a-Si3N4 (4.3 NH2/nm², 4.3 NH/nm²) vs. a-SiO2 (4.1 OH/nm²), initial uptake of HfCl4 after the inhibitor acetylacetone (enol) (100 Pa; a full layer wherever it stays), precursor at 10 Pa; transition-state theory on optB88-vdW//r²SCAN+rVV10 (no better than guessing on published processes) (remark: r2SCAN+rVV10 missed its lab check on sticking probabilities; first steps on ideal surfaces, not a film's selectivity; one patch of a glass that a learned potential made; the limits are for a further step that takes 1 s or no time; the slab has a lower form; this approach missed its lab check on selectivity; uptake on Si3N4 may be too high); lower limit of log10 of the uptake rate on Si3N4 over that on SiO2 (150 °C) -24.9; upper limit of log10 of the uptake rate on Si3N4 over that on SiO2 (150 °C) 0.0